DFT results

CdSnO2 in P4mm
functional: rev-vdW-DF2
remark: doubtful
density: 6.275 g cm⁻³
unit cell dimension c: 4.411 Å

tetragonal Sr2ZrRuO6 in I4/m, no. 87
functional: DFT-PBE
density: 5.809 g cm⁻³
mean nearest-neighbour (NN) spacing: 2.136 Å
unit-cell edge length a: 5.699 Å
unit cell dimension c: 8.161 Å
average Ru-site bond length (6 nearest neighbors): 1.998 Å

trigonal In2AlSb3 in P3m1, no. 156
functional: DFT-PBE
density: 5.016 g cm⁻³
mean nearest-neighbour (NN) spacing: 2.780 Å
unit-cell edge length a: 4.594 Å
unit cell dimension c: 22.53 Å
average Sb-site bond length (4 nearest neighbors): 2.815 Å

rhombohedral InAlNAs in R3m, no. 160
functional: DFT-PBEsol
density: 5.131 g cm⁻³
mean nearest-neighbour (NN) spacing: 2.097 Å
unit-cell edge length a: 3.755 Å
unit cell dimension c: 18.34 Å
first-shell ⟨d⟩ at the Al site: 1.871 Å

hexagonal MoReS4 in P-6m2, no. 187
functional: rev-vdW-DF2
density: 6.427 g cm⁻³
mean nearest-neighbour (NN) spacing: 2.408 Å
unit-cell edge length a: 3.175 Å
unit cell dimension c: 12.14 Å
average S-site bond length (3 nearest neighbors): 2.408 Å

RbBr in Pm-3m, +1% biaxial strain in the (001) plane
functional: DFT (LDA)
density: 4.334 g cm⁻³
mean nearest-neighbour (NN) spacing: 3.453 Å
shortest Rb nearest-neighbour distance: 3.453 Å
maximum first-shell Rb–neighbour separation r_max: 3.453 Å
strain perpendicular to the (001) plane: -0.503 %
experiment: unstrained RbBr (Fm-3m): density 3.35 g/cm³ (single crystal, 300 K)

orthorhombic ordered Rb0.5K0.5AlCl4 in Cmmm, no. 65
functional: DFT-PBEsol
density: 2.468 g cm⁻³
mean nearest-neighbour (NN) spacing: 2.510 Å
unit-cell edge length a: 9.029 Å
b-axis lattice constant: 9.030 Å
unit cell dimension c: 7.627 Å
first-shell ⟨d⟩ at the Cl site: 2.326 Å

monoclinic GeSi5 in P2/m, no. 10
functional: DFT-PBE
density: 2.820 g cm⁻³
mean nearest-neighbour (NN) spacing: 2.374 Å
unit-cell edge length a: 5.508 Å
b-axis lattice constant: 3.898 Å
unit cell dimension c: 11.69 Å
angle between the a and c axes of the conventional cell: 90.02 deg